Within optPBE-vdW, a (0001) film of MgAg3Zn3 (about 9 Å thick (on the ordered crystal's own axes), with Hg for the outermost Ag) is found to have a mean density of states in a window of roughly ±0.2 eV centred on EF of 0.329 states/eV per atom.
The (001) surface plane of MoNb2Ge6 in #21 (6.7 Å thick film) was studied in DFT-LDA, where its mean density of states in a window of roughly ±0.2 eV centred on EF equals 0.889 states/eV per atom.